formula, case, method, remark, result
bare monoclinic HfO2(001), "ordered monolayer of the phosphonic acid C4H11O3P (R-PO(OH)2 → RPO3H* + H*, R = butyl, H* on a surface anion)", BEEF-vdW on rev-vdW-DF2 geometries, "not checked against measurements; a small difference, which magnifies errors; at one density or more, includes a rearrangement of the surface; at one density or more, protons moved, so the layer isn't quite the equation's product", "ΔE per added molecule (2.53 → 3.79 molecules/nm², ΔE < 0 favorable) -2.2 eV"
bare Pt(111), "inhibitor layer of 3-hexyne (bound by hexyne → C6H9* + ½ H2), 1.67 nm² cell", optB88-vdW//r2SCAN+rVV10, r2SCAN+rVV10 missed its lab check on layers' densities and losses, differential reaction energy per molecule between coverages of 0 and 0.6 nm⁻² -2.41 eV; differential reaction energy per molecule between coverages of 0.6 and 1.2 nm⁻² -2.26 eV; differential reaction energy per molecule between coverages of 1.2 and 1.8 nm⁻² -2.05 eV; differential reaction energy per molecule between coverages of 1.8 and 2.4 nm⁻² -1.66 eV; differential reaction energy per molecule between coverages of 2.4 and 3 nm⁻² -0.81 eV; differential reaction energy per molecule between coverages of 3 and 3.6 nm⁻² 0.65 eV
clean W(110), "inhibitor layer of trimethoxy(propyl)silane (bound by Si(nPr)(OMe)3 → SiC5H13O2* + CH2O* + ½ H2), supercell area of 1.48 nm²", optB88-vdW//r2SCAN+rVV10, r2SCAN+rVV10 missed its lab check on layers' densities and losses, differential reaction energy per molecule between coverages of 0 and 0.7 nm⁻² -2.53 eV; differential reaction energy per molecule between coverages of 0.7 and 1.3 nm⁻² -2.37 eV
clean Cu(100), "ordered monolayer of the phosphonic acid C11H25O3P (R-PO(OH)2 → RPO3H* + ½ H2, R = undecyl)", rev-vdW-DF2, "not checked against measurements; a small difference, which magnifies errors", "ΔE per added molecule (3.94 → 4.51 molecules/nm², ΔE < 0 favorable) -3.6 eV"
amorphous SiO2 surface bearing 4.1 OH groups per nm², "inhibitor layer of imidazole (bound by imidazole → imidazole*), supercell area of 1.45 nm²", ωB97M-V//r2SCAN+rVV10, r2SCAN+rVV10 missed its lab check on layers' densities and losses; one patch of a glass that a learned potential made; the slab has a lower form; this layer may not form, differential reaction energy per molecule between coverages of 4.1 and 4.8 nm⁻² -0.84 eV; differential reaction energy per molecule between coverages of 4.8 and 5.5 nm⁻² -0.09 eV
clean Mo(110), "ordered monolayer of the carboxylic acid C19H38O2 (R-COOH → RCOO* + ½ H2, R = octadecyl)", optB88-vdW on rev-vdW-DF2 geometries, "not checked against measurements; a small difference, which magnifies errors; at one density or more, a carboxylate has bent over, and binds through its carbon too", "ΔE per added molecule (3.58 → 4.09 molecules/nm², ΔE < 0 favorable) -3.6 eV; ΔE per added molecule (4.09 → 4.77 molecules/nm², ΔE < 0 favorable) -3.5 eV"
bare (0001) surface of α-Al2O3, "ordered monolayer of the thiol C2H6S (R-SH → RS* + H*, R = ethyl, H* on a surface anion)", r2SCAN+rVV10 on rev-vdW-DF2 geometries, "not checked against measurements; a small difference, which magnifies errors", "ΔE per added molecule (2.56 → 3.41 molecules/nm², ΔE < 0 favorable) -1.6 eV; ΔE per added molecule (3.41 → 5.11 molecules/nm², ΔE < 0 favorable) -1.5 eV"
bare Ru(0001), "ordered monolayer of the sulfonic acid C18H38O3S (R-SO3H → RSO3* + ½ H2, R = octadecyl)", rev-vdW-DF2, "not checked against measurements; a small difference, which magnifies errors", "ΔE per added molecule (3.17 → 3.97 molecules/nm², ΔE < 0 favorable) -3.7 eV; ΔE per added molecule (3.97 → 4.54 molecules/nm², ΔE < 0 favorable) -3.3 eV"
clean TiN(100) surface, "inhibitor layer of butylamine (bound by BuNH2 → C4H10N* + ½ H2), supercell area of 1.78 nm²", r2SCAN+rVV10, this method missed its lab check on layers' densities and losses, differential reaction energy per molecule between coverages of 3.9 and 4.5 nm⁻² -0.85 eV; differential reaction energy per molecule between coverages of 4.5 and 5 nm⁻² -1.12 eV; differential reaction energy per molecule between coverages of 5 and 5.6 nm⁻² -1.02 eV